We ran DFT-LDA on monoclinic Ni$_5$Al$_2$Ge (No. 12) and found that its density of states within about 0.4 eV of the Fermi level is 0.587 states/eV per atom.
We ran vdW-DF3-opt1 on a substitutional Zn impurity at the Ga site (10-fold site) in hexagonal CaAg$_6$Ga$_4$ (No. 187) (25% Zn substitution) and found that its density of states within about 0.4 eV of the Fermi level is 0.360 states/eV per atom.
When a substitutional Cl impurity at the S site in tetragonal ZrS (No. 129) (1 of 16 replaced) is calculated with r²SCAN+D3(BJ), the density of states within about 0.4 eV of the Fermi level is 0.550 states/eV per atom.
When Ti4V3C2N5 (P-1) is calculated with r2SCAN meta-GGA, the density of states within about 0.4 eV of the Fermi level is 0.467 states/eV per atom.
When trigonal TaSnSSe$_3$ (No. 156) is calculated with r²SCAN+rVV10, the density of states within about 0.4 eV of the Fermi level is 0.315 states/eV per atom.
We ran HSE06 hybrid DFT on a substitutional Ti impurity at the W site in trigonal Ta$_2$WN$_3$ (No. 143) (1 of 6 replaced) and found that its density of states within about 0.4 eV of the Fermi level is 0.259 states/eV per atom.
We ran r2SCAN meta-GGA on a neutral Ni-site vacancy in tetragonal Sc$_4$NiCu$_3$ (No. 123) (32-atom host supercell) and found that its density of states within about 0.4 eV of the Fermi level is 0.705 states/eV per atom.
When a substitutional Fe impurity at the Ni site in monoclinic V$_2$NiSi$_2$ (No. 12) (1 of 6 replaced) is calculated with DFT-LDA, the density of states within about 0.4 eV of the Fermi level is 0.728 states/eV per atom.
When Se substituting for Te in rock-salt GaTe (Fm-3m) (1 in 16) is calculated with DFT (PBEsol), the density of states within about 0.4 eV of the Fermi level is 0.375 states/eV per atom.
When orthorhombic YScAg$_4$ (No. 65) is calculated with DFT (PBEsol), the density of states within about 0.4 eV of the Fermi level is 0.413 states/eV per atom.
When a substitutional Al impurity at the Si site (6-fold site) in trigonal Sc$_3$Si$_5$ (No. 157) (1 of 15 replaced) is calculated with DFT-LDA, the density of states within about 0.4 eV of the Fermi level is 0.354 states/eV per atom.
We ran DFT (PBEsol) on a neutral Ag-site vacancy (site 1 of 2) in tetragonal MnAu$_{12}$Ag$_3$ (No. 123) (32-atom host supercell) and found that its density of states within about 0.4 eV of the Fermi level is 0.355 states/eV per atom, its spin polarisation near the Fermi level is -11.78 %, its net spin moment of the cell is 9.093 μB and its largest spin moment on one atom is 4.197 μB.
When Sb substituting for Cu in T′-La2CuO4 (I4/mmm) (1 in 5) is calculated with optPBE-vdW (remark: doubtful: the average over energy may be far from the value at the Fermi level itself, and can even change the other way), the density of states within about 0.4 eV of the Fermi level is 0.113 states/eV per atom.
We ran r2SCAN meta-GGA on a substitutional Mg impurity at the Pt site (next to 3 Pt and 3 Te) in monoclinic Pt$_2$Te$_3$ (No. 12) (1 of 12 replaced) and found that its density of states within about 0.4 eV of the Fermi level is 0.342 states/eV per atom.
We ran DFT-LDA on hexagonal MgScAu (No. 189) and found that its density of states within about 0.4 eV of the Fermi level is 0.843 states/eV per atom.
When Zr2TiAl3 (P63/mmc) is calculated with r2SCAN meta-GGA, the density of states within about 0.4 eV of the Fermi level is 0.864 states/eV per atom.
When a neutral Co-site vacancy in rhombohedral Fe$_6$CoGe (No. 166) (32-atom host supercell) is calculated with DFT (PBEsol), the density of states within about 0.4 eV of the Fermi level is 0.853 states/eV per atom, the spin polarisation near the Fermi level is -22.47 %, the net spin moment of the cell is 58.14 μB and the largest spin moment on one atom is 2.497 μB.
We ran optB88-vdW on Sc substituting for Hf in HfNiAl5 (P4/mmm) (1 in 4) and found that its density of states within about 0.4 eV of the Fermi level is 0.351 states/eV per atom.
We ran DFT (PBEsol) on cubic PuH$_2$ (No. 225) (remark: not the ground state) and found that its density of states within about 0.4 eV of the Fermi level is 1.730 states/eV per atom, its spin polarisation near the Fermi level is 84.71 % and its largest spin moment on one atom is 4.322 μB.
We ran r2SCAN meta-GGA on tetragonal Ti$_7$Bi (No. 139) and found that its density of states within about 0.4 eV of the Fermi level is 1.211 states/eV per atom.
We ran HSE06 hybrid DFT on a substitutional Cr impurity at the Mo site in tetragonal MoCuAl$_4$ (No. 123) (1 of 4 replaced) and found that its density of states within about 0.4 eV of the Fermi level is 0.377 states/eV per atom, its spin polarisation near the Fermi level is 4.68 % and its largest spin moment on one atom is 3.906 μB.
When CaMnNiP₂ (I-4m2, #119) is calculated with AM05, the density of states within about 0.4 eV of the Fermi level is 0.661 states/eV per atom.
When triclinic Mg$_{23}$AuZn$_4$Ga$_4$ (No. 1) is calculated with r2SCAN meta-GGA, the density of states within about 0.4 eV of the Fermi level is 0.357 states/eV per atom.
When cubic VIrAl$_2$ (No. 225) is calculated with MS1, the density of states within about 0.4 eV of the Fermi level is 0.450 states/eV per atom, the spin polarisation near the Fermi level is 45.67 % and the largest spin moment on one atom is 2.342 μB.
When the neutral F self-interstitial in trigonal K$_2$IrF$_6$ (No. 164) (27-atom host supercell) is calculated with DFT (PBEsol), the density of states within about 0.4 eV of the Fermi level is 0.380 states/eV per atom, the spin polarisation near the Fermi level is -56.98 %, the net spin moment of the cell is 2 μB and the largest spin moment on one atom is 0.556 μB.
When neutral antisite Ta on the Nb sublattice in trigonal Ta$_4$NbCN$_4$ (No. 156) (40-atom host supercell) is calculated with OFR2, the density of states within about 0.4 eV of the Fermi level is 0.319 states/eV per atom.
We ran DFT-LDA on Ni substituting for Mo in gamma-MoC (P-6m2) (1 in 18) and found that its density of states within about 0.4 eV of the Fermi level is 0.314 states/eV per atom.
We ran DFT-LDA on B2 TiRu (Pm-3m) and found that its density of states within about 0.4 eV of the Fermi level is 0.304 states/eV per atom.
When Te_S (next to 1 Ta and 2 V) in S₈Ta₂VW (Pmm2) (1 in 16) is calculated with r²SCAN+D3(BJ), the density of states within about 0.4 eV of the Fermi level is 0.290 states/eV per atom, the spin polarisation near the Fermi level is -6.81 %, the net spin moment of the cell is 3.894 μB and the largest spin moment on one atom is 1.296 μB.
When a substitutional Pb impurity at the Sn site in monoclinic Cu$_2$SnTe$_3$ (No. 8) (1 of 5 replaced) is calculated with r2SCAN meta-GGA, the density of states within about 0.4 eV of the Fermi level is 0.242 states/eV per atom.
We ran r²SCAN+rVV10 on a substitutional Rh impurity at the Au site in tetragonal TiAu$_2$ (No. 139) (1 of 18 replaced) and found that its density of states within about 0.4 eV of the Fermi level is 0.501 states/eV per atom, its spin polarisation near the Fermi level is 23.72 %, its net spin moment of the cell is 2.525 μB and its largest spin moment on one atom is 0.508 μB.
We ran AM05 on monoclinic PtTa$_2$S$_6$ (No. 12) and found that its density of states within about 0.4 eV of the Fermi level is 0.143 states/eV per atom.